First-principles data

Formula; Case; Functional; Remark; Result
gas-phase reaction Si(NH2)2(NMe2)2 → Si(NH2)2(NMe2) + NMe2; -; a collision-limit estimate on PBE0-D3(BJ); not checked against measurements; "upper-limit estimate of log10(k_∞ / s⁻¹) at T = 200 °C -21.9; upper-limit estimate of log10(k_∞ / s⁻¹) at T = 300 °C -14.4; upper-limit estimate of log10(k_∞ / s⁻¹) at T = 400 °C -9.2"
the reaction Ir(CH2CHCH2)3* → Ir(CH2CHCH2)2(CH2CHCH)* + H* on Ir(211); -; harmonic transition-state theory on r2SCAN+rVV10//rev-vdW-DF2; the same calculation in rev-vdW-DF2 missed its lab check on barriers; "base-10 logarithm of the forward reaction rate constant in s⁻¹ at 200 °C 12.3; base-10 logarithm of the forward reaction rate constant in s⁻¹ at 300 °C 12.5; base-10 logarithm of the forward reaction rate constant in s⁻¹ at 400 °C 12.6; log10 of the reverse rate coefficient in s⁻¹ per surface site at 300 °C, for unit coverages of the reacting species 4.2; log₁₀ of the surface reaction probability per collision from the gas phase at 300 °C 0.0"
clean RuAl(110) surface; "O atom (in O3Ru; bonded to Ru, and to Al and Ru of the surface) of reacted RuO4 (split into O2Ru (on Al and Ru) and 2 × O (on Al and Ru)), surface coverage 1.00 nm⁻²"; RPBE ΔSCF on r2SCAN+rVV10 geometries; "its lab check passed, but had no case like this; other products may be lower"; O 1s binding energy (referenced to the Fermi level, calibrated to one measured line) 530.04 eV
uncovered (0001) face of ruthenium; "surface Ru atom (bonded to 9 Ru, and to 2 C and Ru of the adsorbate; 0.2 Å above the adsorbate-free surface's top heavy atom) beside reacted (benzene)(1,3-cyclohexadiene)ruthenium (split into C12H13Ru (on Ru) and H (on Ru)), surface coverage 0.99 nm⁻²"; RPBE ΔSCF on r2SCAN+rVV10 geometries; "its lab check passed, but had no case like this; other products may be lower"; "Ru 3d5/2 binding energy (referenced to the Fermi level, calibrated to one measured line) 279.94 eV; XPS chemical shift of Ru 3d5/2 from the substrate component -0.06 eV"